First-principles data

With r2SCAN, we obtain for KNaPrTaO5 (P4/nmm) a m_e* in the ab plane of 0.76 m₀ and a m_e*[001] of 1.5 m₀.